Computed values

## hydrogen-terminated silicon (111) with one Si-H bond per top-layer atom, etch step (*Si)3Si(OH) + H2O(g) + H2O(g) → (*Si)2Si(OH)2 + *SiH + H2O(g) (H2O breaking the Si-Si back bond, with a second H2O as the proton's relay), 1.15 nm² cell
HSE06-D3(BJ)//r2SCAN+rVV10 with a CCSD(T) cluster correction results
remark: r2SCAN+rVV10 missed its lab check on barriers
activation energy Ea with respect to the adsorbed reactant state: 2.82 eV
ΔETS vs. isolated reactants: 2.06 eV
reverse barrier from the adsorbed products: 2.30 eV

## amorphous Al2O3 with 7.2 OH/nm², reaction O-H* + Mo(NMe2)4 → O-Mo(NMe2)3* + HNMe2 (Mo(NMe2)4 = tetrakis(dimethylamido)molybdenum), 1.11 nm² cell
ωB97M-V//r2SCAN+rVV10 results
remark: r2SCAN+rVV10 missed its lab check on barriers; a lower path may exist; a lower, reacted state exists; a structure isn't fully relaxed; one patch of a glass that a learned potential made; the slab has a lower form
reaction barrier from the adsorbed state: 0.52 eV

## α-quartz SiO2(10-10) with 7.6 vicinal silanols per nm², reaction O-H* + SiMe3(NMe2) → O-SiMe3* + HNMe2 (first ligand exchange), 1.31 nm² cell
HSE06-D3(BJ)//r2SCAN+rVV10 results
remark: r2SCAN+rVV10 missed its lab check on barriers; a barrierless path may exist; a higher saddle may lie on the way; a lower path may exist; the saddle covers only a later part of the step
Ea from the start of the path: 0.97 eV
energy of the transition state above the separated reactants: -0.02 eV

## bare Ru(0001), reaction MoO2Cl2 → MoOCl* + O* + Cl* (in which further bonds part too), 1.01 nm² cell
RPBE//r2SCAN+rVV10 results
remark: r2SCAN+rVV10 missed its lab check on barriers; a higher saddle may lie on the way; the adsorbed molecule has a nearly broken bond; the saddle may be that of another motion
reaction barrier from the adsorbed state: 0.34 eV

## hydroxylated (110) face of rutile SnO2 with 4.7 terminal OH and 4.7 bridging OH per nm², reaction O-H* + O-InMe2* → (O)2InMe* + CH4 (later ligand exchange; following O-H* + InMe3 → O-InMe2* + CH4; the grafted In is bonded to one O and one OH of the surface), 1.29 nm² cell
r2SCAN+rVV10 results
remark: this method missed its lab check on barriers; sensitive to the slab's thickness
E_act: 1.13 eV
reverse barrier from the adsorbed products: 1.68 eV

## (0001)-oriented β-Si3N4 covered by NH2 and NH species at respective areal densities of 6.0 and 6.0 per nm², etch step (*N)2(*NH)Si(SH) + H2O(g) → (*N)2Si(OH)(SH)···*NH2 (H2O adding across the Si-N back bond (to *NH)), 1.50 nm² cell
r2SCAN+rVV10 results
remark: this method missed its lab check on barriers
activation energy Ea with respect to the adsorbed reactant state: 1.81 eV
ΔETS vs. isolated reactants: 1.36 eV
ΔE‡_rev: 0.67 eV

## Si(001)-(2×1):H, reaction GeH4(g) + H* → GeH3* + H2(g) (exchange with a surface group; the molecule's Ge atom gives one of its own H atoms to the leaving group, and takes the surface's) at a surface Ge atom next to Si, 2.36 nm² cell
ωB97M-V//r2SCAN+rVV10 results
remark: not checked against measurements
energy barrier measured from the adsorbed state: 2.26 eV
energy of the transition state above the separated reactants: 2.00 eV
reverse barrier from the adsorbed products: 2.42 eV
energetic span δE, max(Ej − Ei) with state j after state i, desorption included: 2.26 eV

## aminated monoclinic HfO2(001), with 3.8 bridging NH2 and 3.8 bridging OH per nm², reaction N-H* + MoO2Cl2 → N-MoO2Cl* + HCl (first ligand exchange), 1.06 nm² cell
RPBE//r2SCAN+rVV10 results
remark: r2SCAN+rVV10 missed its lab check on barriers; a higher saddle may lie on the way; a lower path may exist
energy barrier measured from the adsorbed state: 1.25 eV
energy of the transition state above the separated reactants: 1.20 eV
Ea,rev (from an intermediate): 0.61 eV
energetic span δE, max(Ej − Ei) with state j after state i, desorption included: 1.25 eV

## clean TiN(100), reaction BuCCH → C6H10* (in which its C bonds to the surface's N; BuCCH = 1-hexyne), 1.16 nm² cell
RPBE//r2SCAN+rVV10 results
remark: r2SCAN+rVV10 missed its lab check on barriers
reaction barrier from the adsorbed state: 0.85 eV
saddle-point energy relative to the isolated reactants: 1.13 eV

## bare Mo(110), reaction SiH2Cl* → SiH2* + Cl* (further dissociation; following SiH2Cl2 → SiH2Cl* + Cl*; the grafted Si is bonded to three Mo of the surface), 1.12 nm² cell
rev-vdW-DF2//r2SCAN+rVV10 results
remark: not checked against measurements
E_act: 0.15 eV
backward reaction barrier: 0.66 eV

## hydrogen-terminated germanium (110) with one Ge-H bond per top-layer atom, etch step (*Ge)(*GeH)2GeH + HCl(g) → (*Ge)(*GeH)2GeCl + H2(g) (HCl replacing H), 1.36 nm² cell
r2SCAN+rVV10 results
remark: this method missed its lab check on barriers
activation energy Ea with respect to the adsorbed reactant state: 1.31 eV
ΔETS vs. isolated reactants: 1.16 eV

## anatase TiO2(001) with a terminal hydroxyl coverage of 4.7 OH/nm², reaction O-H* + TiCl4 → O-TiCl3* + HCl (first ligand exchange), 1.28 nm² cell
rev-vdW-DF2//r2SCAN+rVV10 results
remark: r2SCAN+rVV10 missed its lab check on barriers; a more strongly bound state lies off this path; other bonds change too
energy barrier measured from the adsorbed state: 0.21 eV
energetic span δE, max(Ej − Ei) with state j after state i, desorption included: 0.58 eV

## bare m-ZrO2(001), etch step HF(g) → F (on 1 Zr) + H (on 1 O) (HF splitting its H-F bond, starting over Zr and O), 1.07 nm² cell
r2SCAN+rVV10 results
remark: not checked against measurements; no saddle was found; the surface is metastable, as it has a lower form
reaction barrier relative to the initial structure of the pathway: 0.00 eV